Calculated properties

With DFT (PBE), we obtain for In3GaAlSb5 (Cm) a ΔH_f of -0.1 eV/atom.